First-principles data

a free-standing (001) film of 6 cation layers cut from polar orthorhombic (Pca21) HfO2 (polar axis c, with 2 × (O replaced by NH) on each face per 26 Å² cell, faces named by its polarization as cut) was studied in one-shot HSE06 on r2SCAN+rVV10 orbitals and geometries (remark: not checked against measurements), where its bulk energy difference ΔE, parent phase minus monoclinic (P21/c) phase equals 71.9 meV per cation.